Computed values

Calculations on the (010) CsOsNO3 surface (#62) (7.3 Å thin film) with r2SCAN yield a surface energy of 0.13 J/m².